Calculated properties

the gas-phase reaction Mo(iPr)F5 → MoF5 + iPr | PBE0-D3(BJ) | d(Mo-C) to the leaving ligand in the reactant: 2.154 Å | total Wiberg-Mayer bond order to the leaving ligand: 0.81 | inverse compliance constant of the breaking bond: 131 N/m | Σq_Bader over the atoms of the leaving ligand, reactant state: 0.04 e | vertical electronic dissociation energy (unrelaxed fragments): 219 kJ mol⁻¹